First-principles data

[HSE06 on r2SCAN geometries] amorphous In2O3, In atom (bonded to 5 O; 3.60 Å from the defect) at interstitial H (charge -1; as a hydroxyl; nearest metals In at 2.7 Å, In at 2.8 Å, In at 2.9 Å, In at 3.0 Å and In at 3.1 Å) (remark: such values missed their lab check, which had only other elements; a learned potential made the glass; it may ionize in a larger cell; metals trap two of the electrons, and in HSE06 such forms are almost never as stable as charge +1): ¹¹⁵In quadrupole coupling C_Q (eQV_zz/h) = -211 MHz
[RPBE on rescaled r2SCAN geometries (VASP)] Ag (space group Fm-3m), carbon interstitial at an intrinsic-type stacking fault with (111) fault plane, relative to the most stable bulk site (remark: not checked against measurements): site energy at 0.0 Å from the fault center with 6 Ag neighbors = -0.139 eV
[RPBE//r2SCAN+rVV10] clean monoclinic HfO2(-111), reaction HfCl4 → HfCl3* + Cl* (dissociative adsorption), surface supercell of 1.31 nm² (remark: not checked against measurements): energy of adsorption before reaction, with negative values for bound states = -1.02 eV, reaction energy relative to the separated reactants = -0.88 eV
[harmonic transition-state theory on optB88-vdW//rev-vdW-DF2] loss of one Cl atom from adsorbed AlCl3I to the Al/Sc-terminated Al3Sc(111) surface, leaving AlCl2I* and Cl* (remark: the same calculation in rev-vdW-DF2 missed its lab check on barriers): log₁₀ of the forward rate constant kf (s⁻¹) at 200 °C = 10.0, log₁₀ of the forward rate constant kf (s⁻¹) at 300 °C = 10.4, log₁₀ of the forward rate constant kf (s⁻¹) at 400 °C = 10.7, log10 kb (s⁻¹ per site, unit coverages) at 300 °C = 4.0
[LC-ωPBE-D3(BJ)/SMD//B3LYP-D4] the aqueous cleavage of the Si-N bond of Si(NHSiH3)2(NH2)-NHSiH3 (a cluster model of silicon nitride) by HF, 3 further explicit waters, etchant at 1 mol/L, associative path (remark: this method missed its lab check; the change with temperature is unreliable; probably overstates the barrier, as another protonated group would leave first; ωB97M-V's Si-N barriers are far below those from measured etch rates): log10 of the Eyring rate constant per bond (s⁻¹) at 80 °C and 1 M etchant = 3.1
[r2SCAN + transition-state theory with r2SCAN vibrations] PdSi (space group Pnma), native palladium interstitial (remark: this method missed its lab check on diffusion in compounds): log10(D_defect,c / cm² s⁻¹) at 300 °C = -14.8
[r²SCAN] Zn dissolved interstitially in low-k organosilicate glass (SiCOH) with two CH3 groups for every three Si, charge state 0, ground-state site in each structural model, averaged over models (remark: the glass is a bond-switching model): Zn Bader charge = 0.25 e, total magnetization = 0 μB
[ωB97M(2)//PBE0-D3(BJ)] gas-phase reaction [AlMe2(OAc)]2 → 2 AlMe2(OAc) (remark: not checked against measurements): heat of dissociation at 298 K = 111.8 kJ mol⁻¹
[HSE06 ΔSCF on r2SCAN geometries] wurtzite GaN, nitrogen vacancy complexed with nitrogen-site phosphorus, charge +1, atom: N with 4 Ga at 1.91 to 1.99 Å, 3.2 Å from the defect (remark: such values missed their lab check): change in nitrogen 1s binding energy from its perfect-crystal value = 0.61 eV
[r2SCAN+rVV10] free-standing (110)-oriented anatase TiO2 film (I41/amd, 18 cation layers thick), pristine surface (remark: the same calculation in HSE06 missed its lab check; the k-mesh can miss a band edge): IE from the bulk valence band edge (two-face mean) = 7.30 eV
[PBEsol + Boltzmann transport with a constant relaxation time] rock salt LaSb, cell and coordinates from the r²SCAN meta-GGA (remark: the same calculation in r2SCAN missed its lab check on Hall coefficients for a constant mean free path; without dispersion, so weakly bound layers or chains may lie too far apart): low-field ordinary Hall constant at 295 K (positive if hole-like) = -61.7 ×10⁻¹⁰ m³/C
[PBE0-D3(BJ)//ωB97X-D3(BJ)] gaseous Ga(NEt2)3, name: tris(diethylamido)gallium: IP_vert = 6.96 eV
[GGA-PBEsol] GaN, layered hexagonal, buckling suppressed by constraint, cation-site dopants Zn (33.3%) and Nb (16.7%), fully relaxed Ga24Zn16Nb8N48 supercell, one special quasi-random structure (remark: not checked against measurements): lattice parameter a = 3.375 Å, cell parameter c = 4.703 Å
[DD-PBE0] F_i in a-In-Ga-O (In:Ga = 1:5), averaged over sites, EF = CBM, ½F2 reference (remark: a learned potential made the glass; not checked against measurements): charged-state formation energy (q = -1) = -3.86 eV
[RPBE] C occupying an interfacial Si site in the coincidence-matched Si-terminated CoSi2(111)/Ta-terminated WC-type TaN(0001) heterostructure, A = 0.86 nm² per solute, coincidence lattice of 7:12 surface meshes, azimuthal rotation 10.9°, TaN strained by -2.2% and -2.2% (remark: not checked against measurements; an idealized interface, with no sites tried inside the TaN; the solute relaxes over 1 Å off that site): segregation energy at the most stable site, relative to a substitutional site in bulk CoSi2 (negative = favorable segregation) = -2.20 eV
[r²SCAN] Cl at the coincidence interface of Cu(001) with TiN(001), substituting on the most open Cu site, one solute atom per 0.83 nm², matched at 13:9 surface cells, rotated by 33.7°, TiN strained by 1.5% and 1.5% (remark: not checked against measurements; an idealized interface, with no sites tried inside the TiN; the solute relaxes over 1 Å off that site): solute segregation energy, referenced to a substitutional site in bulk Cu (negative values favour segregation) = -1.18 eV
[r2SCAN on r2SCAN+rVV10 geometries] Sc_Al–Sc_Al pair at the 180° (10-10) domain wall in wurtzite AlN, IDB*, zigzag orientation, q = 0, defect components at r1 = (0.333, 0.667, 0) and r2 = (-0.333, 0.333, -0.5) (non-polar parent cell), wall cross-section 93 Å² per defect (remark: not checked against measurements): defect–domain-wall binding energy (positive = attractive) = 0.144 eV, defect energy offset between the two domains, magnitude = 0.000 eV
[transition-state theory on r2SCAN-D4//PBE0-D3(BJ)] gas-phase reaction Zn(NEt2)2 + NH3 → Zn(NH2)(NEt2) + HNEt2 (remark: not checked against measurements; the saddle lies below the separated products; the barrier from the reactants' complex may be much higher): decadic logarithm of the rate per molecule (s⁻¹) at T = 200 °C with 100 Pa of the co-reactant = 1.9, decadic logarithm of the rate per molecule (s⁻¹) at T = 300 °C with 100 Pa of the co-reactant = 2.0, decadic logarithm of the rate per molecule (s⁻¹) at T = 400 °C with 100 Pa of the co-reactant = 2.1
[r2SCAN-D4//ωB97X-D3(BJ)] gaseous ZrCl⁻, triplet, anion of: zirconium monochloride (remark: the singlet is spin-contaminated, so the true gap is probably about twice this): electronic energy of the singlet state with respect to the triplet state = 0.22 eV
[r2SCAN-D4//ωB97X-D3(BJ)] gaseous GaCl3(SMe2), name: trichloro(dimethyl sulfide)gallium (remark: not checked against measurements): IP_vert = 9.86 eV, adiabatic IP (cation fragments into a weakly bound complex) = 9.14 eV, adiabatic electron affinity (anion is a weakly bound complex of fragments) = 1.14 eV, vertical detachment energy (VDE) of the anion as a loosely bound fragment complex = 3.49 eV
[G0W0 from r2SCAN + r2SCAN relaxation energies] ferroelectric LiNbO3 (space group R3c), interstitial Cu (remark: a lower state may be missing; less sure for a partly filled d or f shell; an unsure finite-size correction; the carriers may be the host's own; a charge may not be stable; the host's gap is unsure; the guest may have taken a host atom's site; not converged with the cell's size; not checked against measurements): (5+/4+) level relative to the valence band maximum = 0.45 eV
[r2SCAN on r2SCAN+rVV10 geometries] 8-cation-layer α-Al2O3(0001) slab (corundum, R-3c) in vacuum, reference cell for hkl: 4.8 × 4.8 × 13.0 Å, adsorbate loading per face: 1 HCl per 20 Å² (remark: not checked against measurements; sensitive to the arrangement of H): absolute vacuum-level difference between the two surfaces = 0.00 eV
[HSE06 on r2SCAN+rVV10 geometries] Hf-site La at the (011) head-to-tail 90° domain boundary in ferroelectric Pca21 HfO2, twin variants related by abc → acb, charge state -1, defect coordinates (0, 0, 0) referred to the paraelectric parent cell, one defect in 74 Å² of wall, wall moves by O displacements within the original cation tetrahedra (remark: not checked against measurements; the periodic cell distorts the wall's potential step; the wall slides freely from some places; uncorrected for its images' field, which can attract the wall): overall DW propagation barrier across the defect site (easier direction) = 0.274 eV, overall energy barrier for the domain wall to pass the defect, harder direction = 0.427 eV
[r2SCAN-D4//ωB97X-D3(BJ)] Cl⁺ fragment ion production via e⁻ + AlCl2(PH3) → AlCl(PH3) + Cl⁺ + 2e⁻ in the gas phase (remark: not checked against measurements): thermodynamic threshold energy at 0 K = 16.82 eV
[rev-vdW-DF2//r2SCAN+rVV10] clean TiN(100), reaction Ru(dmbd)(CO)3 → Ru(CO)3* + dmbd* (Ru(dmbd)(CO)3 = tricarbonyl(2,3-dimethylbutadiene)ruthenium) at a full inhibitor layer of aniline (bound by aniline → C6H6N* + ½ H2; 4.5 per nm²), supercell area of 1.78 nm² (remark: not checked against measurements; from a constrained structure, not a true saddle; its electronic state is in doubt; the inhibitors move aside, over an unknown barrier): activation barrier relative to the adsorbed state = 6.23 eV
[ωB97M-V//ωB97X-D3(BJ)] gas-phase dissociative ionization e⁻ + Ir(acac)(C2H4) → Ir(acac)⁺ + C2H4 + 2 e⁻, acac: acetylacetonato (remark: not checked against measurements): thermodynamic threshold energy at 0 K = 9.21 eV
[r2SCAN+rVV10] freestanding (111)-oriented ZrO2 thin film 5 cation layers thick, cut from the ferroelectric orthorhombic Pca2_1 phase, P ∥ c, 4 × (O → 2 F) per face, 46 Å² cell (remark: not checked against measurements): layer-resolved ECoN, cation layer 1 from the positive (P+) polar surface = 6.7, layer-resolved ECoN, cation layer 2 from the positive (P+) polar surface = 6.5, layer-resolved ECoN, cation layer 3 from the positive (P+) polar surface = 6.4, layer-resolved ECoN, cation layer 4 from the positive (P+) polar surface = 6.2, layer-resolved ECoN, cation layer 5 from the positive (P+) polar surface = 6.6
[ωB97M-V//PBE0-D3(BJ)] gas-phase reaction Al(CH3CH(CH2)CH3)2Cl → AlH(CH3CH(CH2)CH3)Cl + CH3C(CH2)CH3 (remark: this method missed its lab check): reaction enthalpy at 298 K = 111.1 kJ mol⁻¹
[LAK on r2SCAN geometries] amorphous In-Ga-Zn oxide (In:Ga:Zn = 2:2:1), Zn atom (bonded to 4 O at 1.89 to 1.99 Å), defect-free, quenched sample 6 (remark: such values missed their lab check; a learned potential made the glass; the sign means little, as η is near 1): nuclear quadrupole coupling constant C_Q of ⁶⁷Zn = 12.1 MHz
[r²SCAN] amorphous In-Ga-Zn oxide (In:Ga:Zn = 4:1:1), In atom (bonded to 6 O; 3.88 Å from the defect) at an O vacancy holding two H (charge 0; as two H on metals; the missing O was bonded to 2 In, 1 Ga and 1 Zn; nearest metals Ga at 2.0 Å, In at 2.4 Å, Zn at 2.4 Å, In at 2.5 Å and In at 3.2 Å) (remark: not checked against measurements; a learned potential made the glass; with the core hole its sign may differ): initial-state In 1s binding energy relative to the average for indium in the defect-free film = -0.14 eV, In 1s binding energy shift without final-state effects, relative to the same atom in the absence of the defect = -0.06 eV
[GGA-PBEsol] wz-AlN with a cation-site Y concentration of 33.3%, (0001) film, +3% biaxial strain, one Al32Y16N48 SQS (remark: the same calculation in r2SCAN+rVV10 missed its lab check): basal-plane high-frequency permittivity ε∞,11, 3 ∥ c = 5.71, ion-clamped dielectric constant parallel to c = 5.87
[r2SCAN on r2SCAN+rVV10 geometries] silanol-terminated SiO2 (α-cristobalite, (101) face) with 4.9 single ≡Si–OH sites per nm², O atom (in C4H9AlO; bonded to C and Al; accepting an H bond from O) of the adsorbed product of the step O-AlMe(OiPr)* + H → O-Al(OiPr)(CH2)* + H2 (earlier: AlMe2(OiPr) monomer binds at O-H and loses Me as CH4), surface coverage 0.61 nm⁻² (remark: the product may have lower forms): atoms-in-molecules (AIM) charge on O in the ground state = -1.37 e, O Bader charge (core-hole state, incl. hole charge) = -0.78 e, gain in QTAIM electron population of the adsorbate due to the core hole (exaggerates the charge transfer) = 0.12